Simulation summary

formula & symmetry & functional & result \\
\hline
SrTa$_{4}$O$_{11}$ & P6$_{3}$22, No. 182 & r²SCAN shifted to the HSE06 gap & n(0) 2.09; electronic part of the relative permittivity (ε$_{el}$) 4.37; refractive index at 589 nm 2.14; long-wavelength birefringence 0.066; birefringence at 589 nm 0.073; V-number 29 \\
VFeCoBe & F$\bar{4}$3m, No. 216 & r²SCAN shifted to the HSE06 gap & n(0) 5.57; electronic part of the relative permittivity (ε$_{el}$) 31.0; refractive index at 589 nm 6.54; optical absorption edge at 1 μm⁻¹ (direct transitions only) 1.21 eV; calculated E$_{onset}$ − E$_{g}$ 0.00 eV; optical absorption edge at 10 μm⁻¹ (direct transitions only) 1.30 eV \\
KTlTcCl6 & P-31c & r²SCAN+rVV10 shifted to the HSE06 gap & n(0) 1.96; electronic part of the relative permittivity (ε$_{el}$) 3.83; refractive index at 589 nm 2.08; long-wavelength birefringence 0.018; birefringence at 589 nm 0.007; V-number 7.9 \\
Tl$_{3}$Sm$_{2}$BiSe$_{6}$ & C2/m, No. 12 & r²SCAN+rVV10 shifted to the HSE06 gap & n(0) 3.06; electronic part of the relative permittivity (ε$_{el}$) 9.36; refractive index at 589 nm 3.63; long-wavelength birefringence 0.059; birefringence at 589 nm 0.148; optical absorption edge at 1 μm⁻¹ (direct transitions only) 2.21 eV \\
Tl$_{2}$Pb$_{2}$Ge$_{2}$O$_{7}$ & P$\bar{3}$m1, No. 164 & r²SCAN shifted to the HSE06 gap & n(0) 2.09; electronic part of the relative permittivity (ε$_{el}$) 4.37; refractive index at 589 nm 2.17; long-wavelength birefringence 0.012; birefringence at 589 nm 0.015; V-number 19 \\
C$_{7}$H$_{12}$ClNO$_{6}$ & P$\bar{1}$, No. 2 & r²SCAN+rVV10 shifted to the HSE06 gap & n(0) 1.74; electronic part of the relative permittivity (ε$_{el}$) 3.01; refractive index at 589 nm 1.78; long-wavelength birefringence 0.373; birefringence at 589 nm 0.438; V-number 20 \\
CoZr$_{2}$S$_{4}$ & Cm, No. 8 & r²SCAN shifted to the HSE06 gap & n(0) 3.88; electronic part of the relative permittivity (ε$_{el}$) 15.0; refractive index at 589 nm 3.93; long-wavelength birefringence 0.414; birefringence at 589 nm 0.484; optical absorption edge at 1 μm⁻¹ (direct transitions only) 1.05 eV \\
C$_{16}$H$_{22}$CuN$_{4}$O$_{10}$ & P$\bar{1}$, No. 2 & r²SCAN+rVV10 shifted to the HSE06 gap & n(0) 1.70; electronic part of the relative permittivity (ε$_{el}$) 2.88; refractive index at 589 nm 1.73; long-wavelength birefringence 0.344; birefringence at 589 nm 0.376; V-number 32 \\
BaAg$_{2}$Cl$_{8}$ & I422, No. 97 & r²SCAN+rVV10 shifted to the HSE06 gap & n(0) 2.21; electronic part of the relative permittivity (ε$_{el}$) 4.88; refractive index at 589 nm 2.75; long-wavelength birefringence 0.275; birefringence at 589 nm 0.827; optical absorption edge at 1 μm⁻¹ (direct transitions only) 1.91 eV \\
Rb$_{3}$HTe$_{2}$O$_{8}$ & C2/m, No. 12 & r²SCAN shifted to the HSE06 gap & n(0) 1.66; electronic part of the relative permittivity (ε$_{el}$) 2.75; refractive index at 589 nm 1.68; long-wavelength birefringence 0.076; birefringence at 589 nm 0.081; V-number 36 \\
Bi2SiO5 & C2/c & r²SCAN shifted to the HSE06 gap & n(0) 2.11; electronic part of the relative permittivity (ε$_{el}$) 4.46; refractive index at 589 nm 2.18; long-wavelength birefringence 0.047; birefringence at 589 nm 0.050; V-number 24 \\
USI3 & Imma & r²SCAN+rVV10 shifted to the HSE06 gap & n(0) 2.37; electronic part of the relative permittivity (ε$_{el}$) 5.61; refractive index at 589 nm 2.86; long-wavelength birefringence 0.404; birefringence at 589 nm 0.866; optical absorption edge at 1 μm⁻¹ (direct transitions only) 1.59 eV \\
Rb$_{2}$K$_{2}$OCl$_{2}$ & I4/mmm, No. 139 & r²SCAN+rVV10 shifted to the HSE06 gap & n(0) 1.58; electronic part of the relative permittivity (ε$_{el}$) 2.49; refractive index at 589 nm 1.63; long-wavelength birefringence 0.055; birefringence at 589 nm 0.057; optical absorption edge at 1 μm⁻¹ (direct transitions only) 2.59 eV \\
LiMo6Cl13 & P-1 & r²SCAN+U shifted to the HSE06 gap & n(0) 2.24; electronic part of the relative permittivity (ε$_{el}$) 5.04; refractive index at 589 nm 2.40; long-wavelength birefringence 0.026; birefringence at 589 nm 0.035; V-number 10 \\
Cs2KF3 & Immm & r²SCAN shifted to the HSE06 gap & n(0) 1.49; electronic part of the relative permittivity (ε$_{el}$) 2.23; refractive index at 589 nm 1.50; long-wavelength birefringence 0.004; birefringence at 589 nm 0.004; V-number 78 \\
CsSrCdBr$_{5}$ & C2/c, No. 15 & r²SCAN+rVV10 shifted to the HSE06 gap & n(0) 1.71; electronic part of the relative permittivity (ε$_{el}$) 2.94; refractive index at 589 nm 1.75; long-wavelength birefringence 0.029; birefringence at 589 nm 0.032; V-number 30 \\
KHIBr & Pm & r²SCAN shifted to the HSE06 gap + SOC & n(0) 1.70; electronic part of the relative permittivity (ε$_{el}$) 2.88; refractive index at 589 nm 1.74; long-wavelength birefringence 0.295; birefringence at 589 nm 0.341; V-number 23 \\
RbKPb$_{2}$Cl$_{6}$ & Amm2, No. 38 & r²SCAN shifted to the HSE06 gap + SOC & n(0) 1.92; electronic part of the relative permittivity (ε$_{el}$) 3.68; refractive index at 589 nm 2.06; long-wavelength birefringence 0.052; birefringence at 589 nm 0.096; optical absorption edge at 1 μm⁻¹ (direct transitions only) 2.30 eV \\
Tl2CaF8 & C2/m & r²SCAN shifted to the HSE06 gap & n(0) 1.56; electronic part of the relative permittivity (ε$_{el}$) 2.45; refractive index at 589 nm 1.58; long-wavelength birefringence 0.059; birefringence at 589 nm 0.062; V-number 42 \\
SmTbEr$_{2}$N$_{4}$ & P2/m, No. 10 & r²SCAN shifted to the HSE06 gap & n(0) 3.18; electronic part of the relative permittivity (ε$_{el}$) 10.1; refractive index at 589 nm 2.88; long-wavelength birefringence 0.017; birefringence at 589 nm 0.012; optical absorption edge at 1 μm⁻¹ (direct transitions only) 1.07 eV \\
C$_{13}$H$_{13}$ClN$_{2}$O & P$\bar{1}$, No. 2 & r²SCAN+rVV10 shifted to the HSE06 gap & n(0) 1.99; electronic part of the relative permittivity (ε$_{el}$) 3.96; refractive index at 589 nm 2.19; long-wavelength birefringence 0.711; birefringence at 589 nm 0.966; optical absorption edge at 1 μm⁻¹ (direct transitions only) 2.54 eV \\
SrCaF4 & I41/amd & r²SCAN shifted to the HSE06 gap & n(0) 1.46; electronic part of the relative permittivity (ε$_{el}$) 2.14; refractive index at 589 nm 1.47; long-wavelength birefringence 0.001; birefringence at 589 nm 0.001; V-number 110 \\
Hf$_{2}$ON$_{2}$ & P1, No. 1 & r²SCAN shifted to the HSE06 gap & n(0) 2.48; electronic part of the relative permittivity (ε$_{el}$) 6.17; refractive index at 589 nm 2.58; long-wavelength birefringence 0.031; birefringence at 589 nm 0.038; V-number 20 \\
Li2CaSiSe4 & I-42m & r²SCAN shifted to the HSE06 gap & n(0) 2.30; electronic part of the relative permittivity (ε$_{el}$) 5.31; refractive index at 589 nm 2.42; long-wavelength birefringence 0.027; birefringence at 589 nm 0.033; optical absorption edge at 1 μm⁻¹ (direct transitions only) 3.86 eV \\
LiBC$_{2}$O$_{4}$F$_{2}$·2H$_{2}$O & P2$_{1}$/c, No. 14 & r²SCAN+rVV10 shifted to the HSE06 gap & n(0) 1.49; electronic part of the relative permittivity (ε$_{el}$) 2.23; refractive index at 589 nm 1.51; long-wavelength birefringence 0.167; birefringence at 589 nm 0.177; V-number 63 \\
Nd$_{2}$O$_{2}$(CO$_{3}$) & Cmcm, No. 63 & r²SCAN shifted to the HSE06 gap & n(0) 1.86; electronic part of the relative permittivity (ε$_{el}$) 3.45; refractive index at 589 nm 1.88; long-wavelength birefringence 0.087; birefringence at 589 nm 0.092; V-number 48 \\
C$_{4}$H$_{6}$CaN$_{6}$O$_{8}$P$_{2}$ & P2$_{1}$/c, No. 14 & r²SCAN+rVV10 shifted to the HSE06 gap & n(0) 1.62; electronic part of the relative permittivity (ε$_{el}$) 2.61; refractive index at 589 nm 1.63; long-wavelength birefringence 0.094; birefringence at 589 nm 0.099; V-number 50 \\
Y$_{2}$Se$_{3}$ & C2/c, No. 15 & r²SCAN+rVV10 shifted to the HSE06 gap & n(0) 2.55; electronic part of the relative permittivity (ε$_{el}$) 6.51; refractive index at 589 nm 2.81; long-wavelength birefringence 0.037; birefringence at 589 nm 0.057; optical absorption edge at 1 μm⁻¹ (direct transitions only) 2.49 eV \\
K$_{2}$AsP$_{2}$ & Fmmm, No. 69 & r²SCAN+rVV10 shifted to the HSE06 gap & n(0) 2.64; electronic part of the relative permittivity (ε$_{el}$) 6.96; refractive index at 589 nm 3.13; long-wavelength birefringence 0.904; birefringence at 589 nm 2.523; optical absorption edge at 1 μm⁻¹ (direct transitions only) 1.36 eV \\
MnSnRuO$_{6}$ & P4$_{2}$nm, No. 102 & r²SCAN+U shifted to the HSE06 gap & n(0) 2.75; electronic part of the relative permittivity (ε$_{el}$) 7.58; refractive index at 589 nm 3.64; long-wavelength birefringence 0.296; birefringence at 589 nm 0.541; optical absorption edge at 1 μm⁻¹ (direct transitions only) 1.54 eV \\
ZnNiTe3O8 & C2 & r²SCAN+U shifted to the HSE06 gap & n(0) 2.04; electronic part of the relative permittivity (ε$_{el}$) 4.16; refractive index at 589 nm 2.10; long-wavelength birefringence 0.132; birefringence at 589 nm 0.149; V-number 26 \\
Ba$_{2}$Ir$_{3}$SbO$_{12}$ & C2, No. 5 & r²SCAN shifted to the HSE06 gap & n(0) 3.03; electronic part of the relative permittivity (ε$_{el}$) 9.17; refractive index at 589 nm 3.42; long-wavelength birefringence 0.796; birefringence at 589 nm 1.592; optical absorption edge at 1 μm⁻¹ (direct transitions only) 1.42 eV \\